Computed values

| Crystal | Space group | System | Functional | Remark | Result |
|---|---|---|---|---|---|
| gas-phase dissociation BMe2(StBu)⁺ → BMe2⁺ + StBu | - | - | ωB97M-V//ωB97X-D3(BJ) | not checked against measurements | 0 K dissociation energy 1.85 eV |
| the reaction CH2CHC* → CHCHC* + H* on Al-terminated γ-TiAl(110) | - | - | harmonic transition-state theory on optB88-vdW//rev-vdW-DF2 | the same calculation in rev-vdW-DF2 missed its lab check on barriers | log₁₀ of the forward rate constant k_f (s⁻¹) at 200 °C 6.1; log₁₀ of the forward rate constant k_f (s⁻¹) at 300 °C 7.2; log₁₀ of the forward rate constant k_f (s⁻¹) at 400 °C 8.0; log10 of the site-normalized backward rate constant in s⁻¹ at unit coverages, 300 °C 3.5 |
| Os | P63/mmc | free-standing 2.38 nm thick (0001) film, 11 atomic layers, 300 K, current along [11-20] | RPBE on rescaled r2SCAN geometries | not checked against measurements | ballistic-limit G/W (chemical potential shift Δμ = -0.2 eV) 38.3 G₀/nm; ballistic-limit G/W (chemical potential shift Δμ = -0.1 eV) 38.2 G₀/nm; ballistic-limit G/W (chemical potential shift Δμ = +0.1 eV) 38.5 G₀/nm; ballistic-limit G/W (chemical potential shift Δμ = +0.2 eV) 38.9 G₀/nm |
| gas-phase dissociative ionization e⁻ + Zr(NMe2)2(OH)2 → Zr(NMe2)2(OH) + OH⁺ + 2 e⁻ | - | - | ωB97M-V//ωB97X-D3(BJ) | not checked against measurements | thermodynamic threshold energy at 0 K 18.42 eV |
| a-In2O3 | - | In atom (bonded to 6 O at 2.11 to 2.27 Å), pristine, quenched model 1 | HSE06 on r2SCAN geometries | such values missed their lab check, which had only other elements; a learned potential made the glass | ¹¹⁵In NMR quadrupolar coupling parameter C_Q -73 MHz |
| gaseous MgI2 | - | name: magnesium diiodide | ωB97X-D3(BJ) | - | q_Hirshfeld(Mg) 0.56 e; net charge on each I atom from Hirshfeld population analysis -0.28 e |
| amorphous indium gallium oxide with an atomic In:Ga ratio of 1:1 | - | In atom (neighbours O at 2.10, 2.21, 2.22 and 2.28 Å; H at 1.77 Å; nearest metal Ga at 3.29 Å; 1.77 Å from the defect) at interstitial H (charge -1; as H on metal; nearest metals In at 1.8 Å, Ga at 2.7 Å, In at 2.8 Å, Ga at 2.9 Å and Ga at 3.1 Å) | HSE06 ΔSCF on r2SCAN geometries | not checked against measurements; a learned potential made the glass; usually not the lowest form at this charge; without the cell's charged background, about 0.2 eV higher per unit of positive charge | In 3d BE shift vs. mean In BE of the defect-free film -0.31 eV |
| 3-layer stack of GaS in AbbA BccB AbbA stacking | - | stacking written from the bottom layer up, anion sites capitalized | optB86b-vdW | not checked against measurements | vdW gap d_vdW between layers 1 and 2 from the bottom (atomic plane to atomic plane) 3.126 Å; vdW gap d_vdW between layers 2 and 3 from the bottom (atomic plane to atomic plane) 3.126 Å |
| gas-phase reaction Ga(vinyl)Cl2 → GaCl2 + vinyl | - | - | CCSD(T)//PBE0-D3(BJ) | not checked against measurements | bond dissociation enthalpy at 298 K 353.5 kJ/mol |
| free-standing TiO2 in the rutile structure (P42/mnm, (001) slab, thickness = 7 cation layers) | - | before adsorption | one-shot HSE06 on r2SCAN+rVV10 orbitals and geometries | this method missed its lab check; the k-mesh can miss a band edge | ionization energy (IE) from the bulk VBM to the mean vacuum level of the two faces 6.40 eV |
| elemental silicon | - | substitutional Sn impurity (Sn(Si)), electrically neutral, 1x10^20 defects/cc | r2SCAN + T-matrix and Boltzmann transport | this method missed its lab check | mode-averaged phonon-defect scattering rate at ν = 1 THz 0.36 ns⁻¹; mode-averaged phonon-defect scattering rate at ν = 1.5 THz 2.8 ns⁻¹; mode-averaged phonon-defect scattering rate at ν = 2 THz 21 ns⁻¹; mode-averaged phonon-defect scattering rate at ν = 3 THz 240 ns⁻¹; mode-averaged phonon-defect scattering rate at ν = 4 THz 84 ns⁻¹; mode-averaged phonon-defect scattering rate at ν = 6 THz 74 ns⁻¹ |
| 3C polytype of SiC (F-43m) in which phosphorus substitutes for 1.56% of the carbon atoms (7.6×10²⁰ dopants per cm³) | - | neutral dopants arranged periodically, cell fixed to the undoped r2SCAN cell | DFT-r2SCAN | not checked against measurements | mean lattice strain Δa/a on cell relaxation 0.291 %; (Δa/a)/N_dopant 3.85 Å^3; computed ΔE_g from dopant-induced strain only 0.006 eV |